Simulation summary

MgAl3 (space group Cmmm), Pb substituting for Al (next to 8 Al and 4 Mg), 1 in 24 / PBE (remark: doubtful: it includes the strain energy of another functional's geometry) / ΔE_sub: 0.76 eV
Janus PtSSe (space group P3m1), sheet, 5 layers / PBE+D3(BJ) (remark: doubtful) / DOS within ~0.2 eV of EF: 0.162 states/eV per atom